Computed values

formula & case & method & remark & result \\
\hline
Si(nPr)Cl3 adsorbed on bare monoclinic WO3(001) & coverage 0.92 per nm², intact & r2SCAN+rVV10 & not checked against measurements; at best metastable, as a reacted form is lower in r2SCAN+rVV10 & electronic adsorption energy ΔE_ads, exothermic negative -0.86 eV \\
gas-phase reaction ZrCl3Br → ZrCl3 + Br & - & a collision-limit estimate on CCSD(T)//PBE0-D3(BJ) & not checked against measurements & log10 of an upper bound on the high-pressure rate constant in s⁻¹ at 200 °C -28.3; log10 of an upper bound on the high-pressure rate constant in s⁻¹ at 300 °C -20.4; log10 of an upper bound on the high-pressure rate constant in s⁻¹ at 400 °C -15.0 \\
cyclo[C(CH2CH3)(SiH2)CHCHCHCH](ads) → cyclo[C(CH2CH3)(SiH)CHCHCHCH](ads) + H(ads) on the Ni-terminated (100) surface of δ-Ni2Si, indexed with b < a < c & - & rev-vdW-DF2 & not checked against measurements & ΔrE for separately adsorbed species 0.03 eV \\
clean NiAl(110) slab & Cl atom (in Cl3Si; bonded to Si; one of 2 alike) of reacted SiCl4 (split into Cl3Si (on Al and Ni) and Cl (on Al and Ni)), coverage 1.08 per nm² & r2SCAN ΔSCF on r2SCAN+rVV10 geometries & its lab check passed, but had no case like this; other products may be lower & Cl 2p3/2 BE (vs. EF, one-point calibration to experiment) 199.12 eV \\